Simulation summary

L12 FePd3 in Pm-3m, +4.5% biaxial strain in the (110) plane by SevenNet-l3i5 (machine-learned potential) => total energy per atom referenced to zero strain 56.55 meV/atom, avg. in-plane stress (+ = tension) 13.52 GPa
Al3 As1 P2 in P3m1, +2.25% biaxial strain in the (0001) plane by GFN1-xTB (tight binding) => total energy per atom referenced to zero strain 9.293 meV/atom, avg. in-plane stress (+ = tension) 2.966 GPa
Fr2 H6 Pd1 in Fm$\bar{3}$m, at 3 GPa by PBEsol => low-frequency dielectric constant 5.6
Hf1 P2 V3 in I4mm by PBEsol => mean atomic volume 13.6 Å3/atom